Computed values

| Crystal | Space group | Method | Volume [Å³ per atom] |
|---|---|---|---|
| GeO | #129 | r²SCAN+rVV10 | 13.6 |
| Bi4Te5S | #8 | HSE06+D3 | 31.2 |